Task: estimate the PBEsol on HSE06 geometries result for N on O's site next to interstitial Cu in α-Al2O3 (R-3c) (charge -1, spin 1/2, about C1 symmetry, nucleus: O with 4 Al at 1.85 to 2.00 Å, 1.9 Å from the atom with the most spin) (remark: this charge is never the stable one).
Answer: isotropic ¹⁷O hyperfine coupling a -37.2 MHz, axial ¹⁷O hyperfine coupling b (A∥ = a + 2b) -1.71 MHz, quadrupole coupling eQVzz/h of ¹⁷O 2.31 MHz and net spin on the atom (in its Voronoi cell) 0.016 electrons